DFT results

According to DFT (r2SCAN), Mn$_3$Al$_9$Si in P6$_3$/mmc, no. 194 has a formation energy of -0.23 eV per atom.
At the DFT (r2SCAN) level, Au4Sb2O5 in Pnna shows a formation energy of -0.56 eV per atom.
At the DFT (r2SCAN) level, potassium yttrium carbonate in C2/c, no. 15 shows a formation energy of -2.32 eV per atom.
According to hybrid DFT (HSE06), PbTi3O7 in P21/m has a formation energy of -2.84 eV per atom.
At the DFT (r2SCAN) level, LiSm2Ir2 in Immm shows a formation energy of -0.66 eV per atom.
At the DFT (r2SCAN) level, Ba$_2$(CN$_2$)Cl$_2$ in C2/m, no. 12 shows a formation energy of -1.83 eV per atom.
According to DFT (r2SCAN), GdV$_2$O$_4$ in I4$_1$/amd, no. 141 has a formation energy of -2.94 eV per atom.
At the DFT (r2SCAN) level, Mg5Ta3N8 in R-3m shows a formation energy of -1.30 eV per atom.
At the DFT (r2SCAN) level, YTh2Si2 in P4/mbm shows a formation energy of -0.72 eV per atom.
According to hybrid DFT (HSE06), beta-gallium oxide has a formation energy of -1.96 eV per atom. When it is measured, the formation enthalpy is -260.3 kcal/mol, or -2.258 eV/atom (β, 298 K).
At the DFT (r2SCAN) level, Sc5PS4 in Immm shows a formation energy of -2.06 eV per atom.
At the DFT (r2SCAN) level, YCuSn in P63mc shows a formation energy of -0.67 eV per atom.
According to r2SCAN+U, CoV3O8 in Iba2 has a formation energy of -2.22 eV per atom.
According to DFT (r2SCAN), K2SiN2 in I-42d has a formation energy of -0.49 eV per atom.
According to r2SCAN+rVV10, Cu2GaBS4 in I-42m has a formation energy of -0.55 eV per atom.
At the DFT (r2SCAN) level, CsLiSO$_3$·2H$_2$O in Cm, no. 8 shows a formation energy of -1.48 eV per atom.
At the DFT (r2SCAN) level, double perovskite Sr$_2$CaTeO$_6$ shows a formation energy of -2.62 eV per atom.
At the hybrid DFT (HSE06) level, Y2VO5 in Pnma shows a formation energy of -3.39 eV per atom.
At the r2SCAN+rVV10 level, C$_3$H$_6$ON$_2$ in I4$_1$/a, no. 88 shows a formation energy of -0.35 eV per atom.
At the r2SCAN+U level, Ni$_5$GeO$_4$(BO$_3$)$_2$ in Pnma, no. 62 shows a formation energy of -1.80 eV per atom.
According to r2SCAN+rVV10, NaCaP$_3$O$_9$ in P-1, no. 2 has a formation energy of -2.66 eV per atom.
At the DFT (r2SCAN) level, MgBeSi$_2$Sb$_4$ in I-4, no. 82 shows a formation energy of -0.01 eV per atom.
At the hybrid DFT (HSE06) level, CaLa$_3$MgAlO$_8$ in Amm2, no. 38 shows a formation energy of -3.28 eV per atom.
At the r2SCAN+rVV10 level, CuCd$_2$InSe$_4$ in I-42m, no. 121 shows a formation energy of -0.62 eV per atom.